First-principles data

Formula; System; Theory; Remark; Result
the reaction RhCl(PF3)* → Rh(PF3)* + Cl* on Rh(111); -; harmonic transition-state theory on RPBE//rev-vdW-DF2; -; "log10 of the forward rate constant in s⁻¹ (200 °C) 8.3; log10 of the forward rate constant in s⁻¹ (300 °C) 9.1; log10 of the forward rate constant in s⁻¹ (400 °C) 9.6; log10 of the backward rate constant in s⁻¹ (300 °C, per site at unit coverages) 10.2"
the reaction NO* → N* + O* on Ir(211); -; harmonic transition-state theory on optB88-vdW//rev-vdW-DF2; "the same calculation in rev-vdW-DF2 missed its lab check on barriers; a much lower path may exist; no saddle was found on the path"; "log10 of the forward rate constant in s⁻¹ (200 °C) 0.6; log10 of the forward rate constant in s⁻¹ (300 °C) 2.7; log10 of the forward rate constant in s⁻¹ (400 °C) 4.1; log10 of the backward rate constant in s⁻¹ (300 °C, per site at unit coverages) -8.5"
N2H4* → NH2NH* + H* on Ru(0001) already carrying 9.8 × 10¹⁴ NH/cm²; 1.02 nm² cell; harmonic transition-state theory on optB88-vdW//rev-vdW-DF2; "the same calculation in rev-vdW-DF2 missed its lab check on clean surfaces' barriers; the layer rearranges into a higher form than its reference, and a lower one may exist"; "log10 of the forward rate constant in s⁻¹ (200 °C) 3.4; log10 of the forward rate constant in s⁻¹ (300 °C) 5.1; log10 of the forward rate constant in s⁻¹ (400 °C) 6.4; log10 of the backward rate constant in s⁻¹ (300 °C, per site at unit coverages) 9.2; log10 of the reaction probability per collision from the gas (300 °C, if the layer doesn't block it) -5.6"
N-N bond scission in adsorbed N2 to give 2 N* on Mo(110) precovered by 16.9 Si nm⁻²; cell cross-section 1.12 nm^2; harmonic transition-state theory on rev-vdW-DF2; "this method missed its lab check on clean surfaces' barriers; the barrier may be too high, as the path starts above the reactants' lowest state; a lower path, on which other bonds change too, may exist"; "log10 of the forward rate constant in s⁻¹ (200 °C) -5.8; log10 of the forward rate constant in s⁻¹ (300 °C) -3.2; log10 of the forward rate constant in s⁻¹ (400 °C) -1.4; log10 of the backward rate constant in s⁻¹ (300 °C, per site at unit coverages) -12.6; log10 of the reaction probability per collision from the gas (300 °C) -15.4"